First-principles data

Formula & Space group & Case & Method & Remark & Result \\
\hline
gas-phase reaction Ni(acac)2 + SiCl$_4$ → Ni(acac)Cl + SiCl$_3$OC(CH$_3$)(CHC(CH$_3$)(O)) & - & acac: acetylacetonate & PBE0-D3(BJ)//ωB97X-D3(BJ) & not checked against measurements; a ground state's spin is unsure & TS enthalpy at 298 K vs. separated reactants (triplet path, step 1 of 2) 7.3 kJ mol⁻¹ \\
ferroelectric orthorhombic hafnia & - & La$_{\mathrm{Hf}}$-La$_{\mathrm{Hf}}$ complex, charge -1, spin 1/2, about C1 symmetry, nucleus: Hf with 7 O at 2.03 to 2.23 Å, 2.23 Å from the atom with the most spin & HSE06 & this charge is never the stable one; the defect's images may have set the spin's place; the electron may be partly the host's own & spin density integrated over the atom's Voronoi cell -0.004 electrons; N$_d$↑ − N$_d$↓ in the atom's PAW sphere -0.004 electrons \\
amorphous mixed oxide of indium, gallium and zinc in the atomic proportions 1:4:1 & - & O atom (bonded to 3 Ga; 2.74 Å from the defect) at interstitial H (charge -1; as a hydroxyl; nearest metals Ga at 2.5 Å, Ga at 2.6 Å, In at 2.8 Å, Ga at 2.8 Å and Ga at 3.6 Å) & HSE06 on r2SCAN geometries & such values missed their lab check; a learned potential made the glass; metals trap two of the electrons, and in HSE06 such forms are almost never as stable as charge +1 & nuclear quadrupole coupling constant C_Q of ¹⁷O 5.28 MHz \\
β-Ga2O3 & C2/m & vacancy on O's site, threefold (two octahedral Ga neighbors) O site, charge +2 & HSE06 (partly with r2SCAN force constants) + T-matrix & not checked against measurements; the defect's scattering is probably a little low; a charged defect's resonance can depend on the cell's size; a lower structure may have been missed; this charge state may not be the stable one & f$_{res}$,min from the phonon scattering phase shifts, sharp or broad resonance 2.0 THz \\
zinc-blende GaP & F-43m & interstitial H, net spin 1 μB at charge 0 and 0 μB at charge -1, in a metastable form at charge 0 & DD-r2SCAN & one charge is never the lowest (negative U); such values missed their lab check & E(q = 0, R$_{eq}$ of q = -1) − E(q = 0, R$_{eq}$ of q = 0) 0.53 eV; Huang–Rhys S of the final charge state 0 after a vertical transition at the geometry of charge state -1 30; 1D effective phonon energy ħΩ, charge 0, 0/-1 CCD 17 meV; E(q = -1, R$_{eq}$ of q = 0) − E(q = -1, R$_{eq}$ of q = -1) 0.46 eV; Huang–Rhys S of the final charge state -1 after a vertical transition at the geometry of charge state 0 20; 1D effective phonon energy ħΩ, charge -1, 0/-1 CCD 22 meV \\
Ni(CO) adsorbed on Ni-terminated δ-Ni2Si(100) (axes b < a < c) precovered with 15.3 Si per nm² & - & 1.05 nm² cell & rev-vdW-DF2 & this method missed its lab check on clean surfaces & formation energy ΔE$_f$ with respect to solid nickel and gaseous CH$_4$, H$_2$O and H$_2$ 0.95 eV; adsorption energy difference from the bare surface (positive if weaker) 0.02 eV \\
adsorbed manganese cluster of 6 atoms on clean RuAl(110) & - & lowest-energy geometry found, no chemical reaction with the support & RPBE & the same calculation in r2SCAN+rVV10 missed its lab check & island binding energy per atom with respect to well-separated adatoms (> 0 if bound) 0.14 eV; detachment energy of one atom to an isolated adatom 0.19 eV; cluster binding energy per atom with respect to atoms in vacuum (> 0 if bound) 3.10 eV; energy to split into supported clusters of 3 and 3 atoms 0.28 eV \\
amorphous oxide of Ga and Zn in the atomic ratio 2:1 & - & O atom (bonded to 2 Ga and 1 Zn; 2.64 Å from the defect) at an O vacancy (charge +2; the missing O was bonded to 3 Ga and 1 Zn; nearest metals Ga at 2.4 Å, Ga at 2.4 Å, Ga at 2.5 Å, Zn at 2.7 Å and Zn at 3.0 Å) & r2SCAN & not checked against measurements; a learned potential made the glass; includes a lasting rearrangement of the glass; without the cell's charged background, about 0.2 eV higher per unit of positive charge; with the core hole its sign may differ & initial-state O 1s core-level binding energy shift relative to the O average in the defect-free film 0.24 eV; change in the atom's initial-state O 1s binding energy on introducing the defect 0.19 eV \\
hexagonal lanthana & - & C$_{\mathrm{O}}$, total spin moment of 1 μB in the +5 charge state and 0 μB in the +4 charge state, with a metastable structure in the +4 charge state & r2SCAN & one charge is never the lowest (negative U); an unsure charge correction; such energies were too low in their lab check & vertical optical emission energy, conduction band to defect, charge +5 before capture 1.12 eV; Franck-Condon photoionization energy for electron release from charge +4 4.02 eV \\
ligand exchange reaction [Pd(C$_3$H$_4$N$_2$)(H$_2$O)$_3$]²⁺ + C$_3$H$_4$N$_2$ → [Pd(C$_3$H$_4$N$_2$)$_2$(H$_2$O)$_2$]²⁺ + H$_2$O in water & - & ligand, in any protonation state: imidazole & r2SCAN-D4/SMD//B3LYP-D4 with 12 explicit outer waters & the same calculation in ωB97M-V/SMD missed its lab check; the method's mean absolute error on like measurements is 2.9 log units; a structure keeps a stray imaginary mode & log₁₀ K$_{bind}$ (25 °C) 9.4 \\
isolated Ta adatom on strained Mo(110) (in-plane ε$_{xx}$ = ε$_{yy}$ = −3%) & - & - & r2SCAN+rVV10 & this method missed its lab check on metal adatoms & E$_b$ of the adatom relative to the free atom (negative = bound) -6.969 eV \\
SiO$_2$ (amorphous, low density) & - & reaction Si-O + HCl → Si-Cl + H-O of one molecule with one Si-O bond, for cleavage of one 1.62 Å bond selected for a low transition-state energy, where the attacked Si has 4 O neighbors and the departing O has 2 Si neighbors, with an Si–O–Si angle of 129° & rev-vdW-DF2 on r2SCAN+rVV10 geometries & not checked against measurements; the glass is a bond-switching model & reactant complex energy with respect to the isolated molecule and the empty glass -0.32 eV \\
amorphous mixed oxide of indium, gallium and zinc in the atomic proportions 2:1:1 & - & In atom (neighbours O at 2.09, 2.12 and 2.17 Å; H at 1.91 Å; nearest metal Ga at 3.17 Å; 1.71 Å from the defect) with the most spin in its sphere at an O vacancy holding one H (charge 0; as H on metal; the missing O was bonded to 2 In and 1 Ga; nearest metals In at 1.7 Å, Ga at 2.0 Å, In at 2.2 Å, Zn at 3.8 Å and In at 3.9 Å) & r2SCAN & not checked against measurements; a learned potential made the glass; it may ionize in a larger cell; this method's Ga and In couplings were 30 to 70% too small in two measured radicals; the isotropic part lacks core polarization; this form is never the stable one in HSE06 & isotropic hyperfine parameter a for In-115 2303 MHz; principal value of A(¹¹⁵In) with the smallest magnitude 2239 MHz; middle eigenvalue of the In-115 hyperfine matrix (ordered by magnitude) 2245 MHz; largest-magnitude principal value of the ¹¹⁵In hyperfine tensor 2425 MHz \\
regular Si-Si bond + Cl, near the SiO$_2$/Si$_{0.75}$Ge$_{0.25}$(001) interface (Si$_{0.75}$Ge$_{0.25}$ strained to Si) & - & in the Si$_{0.75}$Ge$_{0.25}$, 1.6 Å away from interface 1 & TASK & one site in one model; shallow levels aren't counted; the passivant doesn't stay bonded at the defect; the defect moves or rebonds away from this site; its depth differs with its charge & energetically favoured charge state with E$_F$ at the top of the Si$_{0.75}$Ge$_{0.25}$ valence band 0.00 e; q(E$_F$ = E$_{CBM}$), Si$_{0.75}$Ge$_{0.25}$ -1 e \\
Si-Si oxidation step for Si in HF/H$_2$O$_2$/H2O solution (cluster model: Si(SiH$_3$)$_2$F-SiH$_3$) & - & stepwise oxidation by 1 molar preassociated etchant with 3 added explicit waters & ωB97M-V/SMD//B3LYP-D4 & this method missed its lab check & G$_{rel}$ of the reactant complex (RC) at 25 °C, with the infinitely separated reactants set to zero 20.2 kJ mol⁻¹; ΔG‡(TS1) vs. separated reactants (Si–O formation + H transfer, 25 °C) 49.0 kJ mol⁻¹; ΔG of the adduct intermediate with respect to the separate reactants at 25 °C 48.0 kJ mol⁻¹; ΔG(isolated reactants → TS2) at 25 °C (Si-O formation, Si-Si and O-O cleavage and 3 H transfers in TS2) 87.8 kJ mol⁻¹; Gibbs free energy of the product complex relative to the separated reactants at 25 °C -501.9 kJ mol⁻¹ \\
amorphous oxide of In and Ga in the atomic ratio 1:2 & - & Ga atom (neighbours O at 1.85, 1.96, 2.03 and 2.04 Å; H at 1.75 Å; nearest metal Ga at 2.94 Å; 1.75 Å from the defect) at an O vacancy holding two H (charge +2; as one H on metal and a hydroxyl; the missing O was bonded to 1 In and 2 Ga; nearest metals Ga at 1.9 Å, In at 2.2 Å, Ga at 2.5 Å, Ga at 2.8 Å and Ga at 3.6 Å) & r2SCAN ΔSCF & not checked against measurements; a learned potential made the glass; without the cell's charged background, about 0.2 eV higher per unit of positive charge & Ga 2p chemical shift in binding energy, referenced to the average of all Ga sites in the defect-free film 0.31 eV \\
R3m phase of InGaZnO$_4$ with niobium impurities occupying 4% of the gallium lattice sites (4.9×10²⁰ per cm³) & - & host crystal with unmixed Ga and Zn layers at its undoped r2SCAN lattice constants, regularly spaced neutral dopants on sites with mirror symmetry only, without spin-orbit effects & r2SCAN & not checked against measurements & band center of the lowest Nb d-derived CB state above the valence-band maximum 3.10 eV; minimum energy of the lowest Nb d level in the CB, measured from the valence band maximum 3.04 eV; maximum energy of the lowest Nb d-derived band within the conduction band above E$_{VBM}$ 3.18 eV; fractional occupation of the lowest Nb d level in the CB 0.0 %; Nb contribution to the lowest Nb d level in the conduction band 60 % \\
gallium nitride & - & Zn$_{\mathrm{Ga}}$-v$_{\mathrm{N}}$ complex, total magnetic moment 1 μB for q = +1 and 0 μB for q = 0 & HISS + one-dimensional multiphonon theory with HSE06 coupling & one charge is never the lowest (negative U); such values missed their lab check badly, and real capture can be far faster & hole capture cross-section σ$_p$ at 300 K via direct multiphonon emission, defect charge q = 0 before capture 4.7e-16 cm² \\
RuSi & Pm-3m & Re migration by the vacancy mechanism, on Si's site, paired with a vacancy of Si & PBEsol on r2SCAN geometries & not checked against measurements; activation energies built on it missed their lab check & migration energy for three-dimensional diffusion 2.21 eV; energy of the highest solute–vacancy exchange transition state above the lowest-energy solute–vacancy pair 2.01 eV \\
substrate-free ZrO$_2$ film 6 cation layers thick, cut parallel to the ($\bar{1}$11) plane of the monoclinic P21/c crystal & - & with 2 H2O taken up on each face, doped with 1 La for Zr and 1 interstitial H per 44 Å² cell, dopants in the outermost cation layer & LDA on r2SCAN+rVV10 geometries & not checked against measurements & ΔE$_{sol}$ (host + hexagonal La$_2$O$_3$ + H$_2$O → doped host + monoclinic ZrO$_2$) -0.973 eV per La \\
bare monoclinic-phase ZrO$_2$ ($\bar{1}$11) substrate & - & C atom (bonded to H, 2 C and Zr; one of 5 alike) of intact adsorbed ZrCp(NMe2)3, areal coverage of 0.75 per square nanometer & r2SCAN ΔSCF on r2SCAN+rVV10 geometries & its lab check passed, but had no case like this & C 1s core ionization energy (relative to the vacuum level of the surface with no adsorbate, calibrated using one experimental peak) 290.10 eV \\
tetragonal Os$_2$Al$_3$ & I4/mmm & free-standing [110] nanowire (d = 1.18 nm), 35-atom Al$_{21}$Os$_{14}$ repeat unit, axial transport at 300 K & r2SCAN & not checked against measurements; partly reconstructed from the ideal cut; magnetic here, unlike the bulk, perhaps spuriously; its moments gain little, and may vanish with more k-points & G$_{ball}$ 4.06 G₀; ballistic conductance per unit area 0.289 ×10¹⁵ S/m²; ballistic conductance per unit area normalised by its bulk value 0.518; conductivity relative to bulk at the same constant relaxation time 0.268; G↑/(G↑ + G↓) in the ballistic limit (↑ = majority spin) 58 % \\
rhombohedral perovskite LAO & - & Mg$_{\mathrm{Al}}$-v$_{\mathrm{O}}$ complex, global-minimum configuration found for each charge state & HSE06 & rough, as the host's stress is far from linear; not checked against measurements & hydrostatic strain-induced shift in formation energy for charge state q = +1 at ΔV/V = -1.5%, with E$_F$ at the valence band maximum 88 meV; hydrostatic strain-induced shift in formation energy for charge state q = +1 at ΔV/V = +1.5%, with E$_F$ at the valence band maximum -94 meV; strain-induced shift in formation energy under +2% in-plane biaxial strain on (001), q = +1, E$_F$ = E$_{VBM}$ -155 meV; formation energy at -1% strain under [100] uniaxial stress relative to the unstrained crystal, charge state +1, energetically most favourable orientation, Fermi level at the valence band maximum 86 meV; formation energy at +1% strain under [100] uniaxial stress relative to the unstrained crystal, charge state +1, energetically most favourable orientation, Fermi level at the valence band maximum 4 meV \\
HZO & Pc & C$_{\mathrm{O}}$, at an O site coordinated by 2 Hf and 2 Zr (mean distance 2.19 Å), magnetic moment 1 μB in charge state -1 and 0 μB in charge state -2 & DD-r2SCAN & one charge is never the lowest (negative U) & mass-weighted atomic displacement between the relaxed -1 and -2 charge states 2.62 amu^½ Å; maximum displacement of any atom between the q = -1 and q = -2 geometries 0.11 Å \\